First-principles data

Pt7IrO15F (P32) was studied in B3LYP, where its calculated VBM–CBM gap equals 0.78 eV. Within hybrid DFT (HSE06), Ac₅NaSe₈ (No. 82) is found to have a calculated VBM–CBM gap of 2.72 eV.